Compound	Symmetry	Method	Crystallographic density D<sub>x</sub> [g/cm^3]	Energy relative to the most stable decomposition products [meV atom⁻¹]
CaCo<sub>6</sub>O<sub>12</sub>	C2/c, #15	r2SCAN+U	4.48	106